Q: What does DFT (r2SCAN) give for Sc-doped wurtzite AlN with Sc on 16.7% of cation sites (zero stress, single Al40Sc8N48 SQS, homogeneous polarization switching via the nonpolar h-BN-like phase) (remark: not checked against measurements)?
A: The polarisation switching barrier is 158.7 meV per formula unit and the energy of the switched state referenced to the as-built state, dopants staying on the same sites is 1.1 meV per formula unit.

Task: estimate the r2SCAN+rVV10 result for Pca2₁ Hf0.5Zr0.5O2 with 6.25% Sr on cation sites, compensated by vacancies on 3.12% of O sites (at zero stress, one Hf15Zr15Sr2O62 SQS realization, spatially uniform switching, roles of polar and spacer layers exchanged) (remark: not checked against measurements).
Answer: polarisation switching barrier 57.1 meV per formula unit, energy of the switched state referenced to the as-built state, dopants staying on the same sites 54.0 meV per formula unit and spontaneous polarisation along c, taken as half the switched charge 42.5 μC/cm²

Q: What does HSE06 on r2SCAN+rVV10 geometries give for Lu-doped wurtzite AlN with Lu on 33.3% of cation sites (film orientation (0001), -1% biaxial strain, single quasi-random Al32Lu16N48 supercell, lowest unconstrained path located for switching 48 formula units) (remark: not checked against measurements)?
A: The polarisation switching barrier is 43.0 meV per formula unit.

Q: What does DFT (r2SCAN) give for polar orthorhombic (Pca21) Hf0.25Zr0.75O2 with Ge on 6.25% of the cation sites (stress-free, one quasi-random Zr23Hf7Ge2O64 cell, uniform polarization reversal through the tetragonal structure) (remark: not checked against measurements)?
A: The polarisation switching barrier is 21.1 meV per formula unit, the energy of the switched state referenced to the as-built state, dopants staying on the same sites is 9.3 meV per formula unit and the spontaneous polarisation along c, taken as half the switched charge is 41.3 μC/cm².

Task: estimate the HSE06 on r2SCAN+rVV10 geometries result for polar o-ZrO2 with 6.25% of the cations replaced by Ge (film orientation (001), biaxial strain +2%, one Zr30Ge2O64 SQS, switching path: uniform, via Pbcm, oxygen through the cation planes) (remark: not checked against measurements).
Answer: polarisation switching barrier 240.5 meV per formula unit

Task: estimate the DFT (r2SCAN) result for wurtzite AlN with La on 8.33% of the cation sites, with the dopants filling whole columns along c (stress-free, Al44La4N48 cell, uniform polarization reversal through the layered hexagonal structure) (remark: not checked against measurements).
Answer: polarisation switching barrier 313.4 meV per formula unit, energy of the switched state referenced to the as-built state, dopants staying on the same sites 0.0 meV per formula unit and spontaneous polarisation along c, taken as half the switched charge 129.6 μC/cm²

Task: estimate the DFT (PBEsol) result for wurtzite AlN with B on 6.25% of the cation sites (stress-free, one quasi-random Al45B3N48 cell, uniform polarization reversal through the layered hexagonal structure) (remark: not checked against measurements).
Answer: polarisation switching barrier 235.6 meV per formula unit and energy of the switched state referenced to the as-built state, dopants staying on the same sites 0.0 meV per formula unit

Q: What does HSE06 on r2SCAN+rVV10 geometries give for Pca2₁ HfO2 with 3.12% Ca on cation sites, compensated by vacancies on 1.56% of O sites (film orientation (111), +1% biaxial strain, single quasi-random Hf31CaO63 supercell, lowest unconstrained path located for switching 32 formula units) (remark: not checked against measurements)?
A: The polarisation switching barrier is 53.8 meV per formula unit.

Q: What does DFT (LDA) give for Sc-doped wurtzite AlN with Sc on 8.33% of cation sites (film orientation (0001), -3% biaxial strain, single quasi-random Al44Sc4N48 supercell, lowest unconstrained path located for switching 48 formula units) (remark: not checked against measurements)?
A: The polarisation switching barrier is 94.4 meV per formula unit.

Task: estimate the r2SCAN+rVV10 result for Be-doped wurtzite ZnO with Be on 16.7% of cation sites (zero stress, single Zn40Be8O48 SQS, homogeneous polarization switching via the nonpolar h-BN-like phase) (remark: not checked against measurements).
Answer: polarisation switching barrier 170.3 meV per formula unit, energy of the switched state referenced to the as-built state, dopants staying on the same sites -0.3 meV per formula unit and spontaneous polarisation along c, taken as half the switched charge 90.6 μC/cm²

Task: estimate the DFT (r2SCAN) result for Ga-doped wurtzite Al0.67Sc0.33N with Ga on 8.33% of cation sites (Al28Sc16Ga4N48 SQS (one configuration), (0001) film strained biaxially by -3%, homogeneous +P to -P or reverse switching through the layered hexagonal structure) (remark: not checked against measurements).
Answer: polarisation switching barrier 486.0 meV per formula unit and energy of the switched state referenced to the as-built state, dopants staying on the same sites 1.4 meV per formula unit

Q: What does HSE06 on r2SCAN+rVV10 geometries give for polar orthorhombic (Pca21) Hf0.5Zr0.5O2 with Y on 12.5% of the cation sites and Nb on 12.5% of the cation sites (σ = 0, Hf12Zr12Y4Nb4O64 SQS (one configuration), lowest path found for P reversal of 32 f.u., no constraint on the path) (remark: not checked against measurements)?
A: The polarisation switching barrier is 13.5 meV per formula unit.

Q: What does r2SCAN+rVV10 give for Y/F co-substituted polar orthorhombic HfO2, Y at 3.12% of the cation sublattice and F at 1.56% of the anion sublattice (at zero stress, one Hf31YO63F SQS realization, spatially uniform switching, roles of polar and spacer layers exchanged) (remark: not checked against measurements; another path to the same state is lower)?
A: The polarisation switching barrier is 96.5 meV per formula unit.

Q: What does DFT (PBEsol) give for Pca2₁ ZrO2 with 3.12% Ca on cation sites, compensated by vacancies on 1.56% of O sites (film orientation (111), biaxial strain +1%, one Zr31CaO63 SQS, switching path: uniform, via Pbcm, oxygen through the cation planes) (remark: not checked against measurements)?
A: The polarisation switching barrier is 139.4 meV per formula unit, the energy of the switched state referenced to the as-built state, dopants staying on the same sites is -0.5 meV per formula unit and the spontaneous polarisation along c, taken as half the switched charge is 66.7 μC/cm².

Q: What does DFT (r2SCAN) give for Al/F co-substituted polar orthorhombic HfO2, Al at 3.12% of the cation sublattice and F at 1.56% of the anion sublattice (unstressed, one Hf31AlO63F SQS, uniform polarization inversion, SA-type oxygen displacement across the cation planes, Pbcm structure on the path) (remark: not checked against measurements)?
A: The polarisation switching barrier is 173.8 meV per formula unit, the energy of the switched state referenced to the as-built state, dopants staying on the same sites is 0.0 meV per formula unit and the spontaneous polarisation along c, taken as half the switched charge is 71.3 μC/cm².

Q: What does DFT (r2SCAN) give for polar orthorhombic (Pca2_1) ZrO2, Ta on 12.5% of cation sites, compensating cation vacancies on 3.12% of cation sites (at zero stress, one Zr27Ta4O64 SQS realization, spatially uniform switching, roles of polar and spacer layers exchanged) (remark: not checked against measurements)?
A: The polarisation switching barrier is 40.5 meV per formula unit, the energy of the switched state referenced to the as-built state, dopants staying on the same sites is 2.9 meV per formula unit and the spontaneous polarisation along c, taken as half the switched charge is 51.0 μC/cm².

Task: estimate the DFT (r2SCAN) result for wurtzite GaN with As on 8.33% of the anion sites (stress-free, Ga48N44As4 cell, lowest unconstrained path found for polarization reversal in 48 formula units) (remark: not checked against measurements).
Answer: polarisation switching barrier 113.0 meV per formula unit

Task: estimate the DFT (r2SCAN) result for Sc-doped wurtzite AlN with Sc on 16.7% of cation sites (film orientation (0001), -3% biaxial strain, single quasi-random Al40Sc8N48 supercell, lowest unconstrained path located for switching 48 formula units) (remark: not checked against measurements).
Answer: polarisation switching barrier 80.8 meV per formula unit

Q: What does DFT (LDA) give for polar orthorhombic (Pca21) HfO2 with Y on 3.12% of the cation sites, Sc on 3.12% of the cation sites and compensating vacancies on 1.56% of the O sites (stress-free, one quasi-random Hf30YScO63 cell, lowest unconstrained path found for polarization reversal in 32 formula units) (remark: not checked against measurements)?
A: The polarisation switching barrier is 49.5 meV per formula unit.

Q: What does HSE06 on r2SCAN+rVV10 geometries give for B-doped wurtzite GaN with B on 16.7% of cation sites (Ga40B8N48 SQS (one configuration), (0001) film strained biaxially by 0%, homogeneous +P to -P or reverse switching through the layered hexagonal structure) (remark: not checked against measurements)?
A: The polarisation switching barrier is 402.0 meV per formula unit.

Task: estimate the HSE06 on r2SCAN+rVV10 geometries result for polar o-HfO2 with 3.12% of the cations replaced by Te (unstressed, one Hf31TeO64 SQS, uniform polarization inversion, SA-type oxygen displacement across the cation planes, Pbcm structure on the path) (remark: not checked against measurements).
Answer: polarisation switching barrier 202.1 meV per formula unit

Task: estimate the DFT (PBEsol) result for polar o-Hf0.5Zr0.5O2 with 6.25% of the cations replaced by Ge (film orientation (111), biaxial strain +1%, one Hf15Zr15Ge2O64 SQS, switching path: uniform, via Pbcm, oxygen through the cation planes) (remark: not checked against measurements).
Answer: polarisation switching barrier 176.8 meV per formula unit, energy of the switched state referenced to the as-built state, dopants staying on the same sites 4.6 meV per formula unit and spontaneous polarisation along c, taken as half the switched charge 78.0 μC/cm²

Q: What does HSE06 on r2SCAN+rVV10 geometries give for polar orthorhombic (Pca21) HfO2 with C on 3.12% of the cation sites (stress-free, one quasi-random Hf31CO64 cell, lowest unconstrained path found for polarization reversal in 32 formula units) (remark: not checked against measurements)?
A: The polarisation switching barrier is 82.7 meV per formula unit.

Task: estimate the DFT (LDA) result for In-doped wurtzite GaN with In on 33.3% of cation sites (film orientation (0001), 0% biaxial strain, single quasi-random Ga32In16N48 supercell, lowest unconstrained path located for switching 48 formula units) (remark: not checked against measurements).
Answer: polarisation switching barrier 110.1 meV per formula unit